Within rev-vdW-DF2, Al(CH3)3Cl on Rh(111) (remark: a pose with a barely broken bond is lower; some starts fell apart, so it may be short-lived) is found to have a shortest bond from adsorbate C to surface Rh of 2.09 Å, a shortest bond from adsorbate Cl to surface Rh of 2.50 Å, a longest Al-C bond length within the adsorbate of 2.48 Å and a Al-Cl bond length within the adsorbate of 2.25 Å.